Calculated properties

Formula	Case	Functional	Remark	Principal ²⁹Si hyperfine value (smallest in size) [MHz]	Principal ²⁹Si hyperfine value (middle in size) [MHz]	Principal ²⁹Si hyperfine value (largest in size) [MHz]
silicon-I	silicon self-interstitial, charge -1, spin 1/2, about C2v symmetry, nucleus: Si with 4 Si at 2.29 to 2.46 Å, part of the defect and with the most spin, mean of 2 alike	DFT-HSE06	probably depends on the cell's size; sensitive to the k-mesh; the isotropic part lacks core polarization	3.23	4.25	-47.0